Crystal, Symmetry, Case, Method, Remark, Result
Mg2SiO4, Fddd, "(010) surface, 4.7 Å film", rigid-ion Morse (force field), -, surface energy 0.9 J m-2
CrMoV2 (110) surface, P4/mmm, film thickness 4.2 Å, PBEsol, -, electron work function 4.7 eV
ZnAuZr2, I4/mmm, "Zn-site In, 1/8 substitution", HSE06, -, N(E) within ~0.4 eV of EF 0.805 states/eV per atom
Co5Fe3 (11-20) surface, P3m1, film thickness 4.9 Å, PBEsol, -, avg. NN distance rNN 2.334 Å; vertical distance between the film's topmost and bottommost nuclei 3.921 Å; minimum interatomic distance 2.293 Å
Cu3AgNi (11-20) surface, R3m, film thickness 6.5 Å, r2SCAN+rVV10, -, magnetization M 0.1 Bohr magnetons per atom
Co2Ni, -, "(001) film, about 10 Å thick ({100} on the underlying cubic axes), with Ru for the outermost Co", HSEsol, doubtful, N(E) within ~0.2 eV of EF 0.234 states/eV per atom; electron spin polarization in an energy window around EF -31.24 %
In3Hf2Mg, Cmmm, -, PET-OMAD-S (machine-learned potential), -, min. optical phonon freq. at Γ (imag. as negative) 88.58 cm-1
In7GaAs8, I-4m2, "Sn substituting for In (site 3 of 3), 1 in 14", WC, -, theoretical energy gap between occupied and unoccupied states 0.000 eV
beta-As2Te3, -, "two-dimensional (2D) nanosheet, 1 layer thick", PBEsol+D3, -, effective mass of electrons 0.06 m0
Zn4BeS3Te2, R3m, -, PBEsol, -, bulk elastic modulus 65 GPa
Zn2SrK2S4, C2/m, -, PBEsol, -, theoretical largest spacing between adjacent energy levels near the Fermi level 2.104 eV; theoretical energy gap between occupied and unoccupied states 2.104 eV
Ca2ZrO4, Pbam, "(100) surface, 11.4 Å film", r2SCAN+D3(BJ)-ATM, -, electron affinity 2.8 eV